First-principles data

Formula & Symmetry & System & Method & Result \\
\hline
corundum (aluminum(III) oxide) & - & vanadium substituting for Al & HSE & distance from the V atom to its nearest neighbour, O (charge +2) 1.75 Å; displacement of the V atom from the lattice site (charge +2) 0.02 Å; distance from the V atom to its nearest neighbour, O (charge +1) 1.79 Å; displacement of the V atom from the lattice site (charge +1) 0.04 Å; distance from the V atom to its nearest neighbour, O (charge 0) 1.93 Å; displacement of the V atom from the lattice site (charge 0) 0.01 Å \\
ZrO2 & Pca21 & vanadium (V, which isn't a vacancy) on Zr's site & HSE & distance from the V atom to its nearest neighbour, O (charge +1) 1.66 Å; displacement of the V atom from the lattice site (charge +1) 0.23 Å; distance from the V atom to its nearest neighbour, O (charge 0) 1.71 Å; displacement of the V atom from the lattice site (charge 0) 0.27 Å; distance from the V atom to its nearest neighbour, O (charge -1) 2.03 Å; displacement of the V atom from the lattice site (charge -1) 0.11 Å \\
wurtzite BeO & P63mc & vanadium (V, which isn't a vacancy) on Be's site & DD-RSH-CAM & distance from the V atom to its nearest neighbour, O (charge 0) 1.93 Å; displacement of the V atom from the lattice site (charge 0) 0.21 Å; distance from the V atom to its nearest neighbour, O (charge -1) 2.00 Å; displacement of the V atom from the lattice site (charge -1) 0.13 Å; distance from the V atom to its nearest neighbour, O (charge -2) 1.99 Å; displacement of the V atom from the lattice site (charge -2) 0.22 Å \\